DFT results

## O6Ta2Tl3 [P63/mcm]
r2SCAN+rVV10 results
magnetic moment: 0.00 μB/atom

## MgO6SiW [P312]
DFT-r2SCAN results
magnetic moment: 0.00 μB/atom

## RuRhAl4 [P4/mmm]
DFT-r2SCAN results
magnetic moment: 0.00 μB/atom

## LaO6Y3 [Ia-3]
DFT-r2SCAN results
magnetic moment: 0.00 μB/atom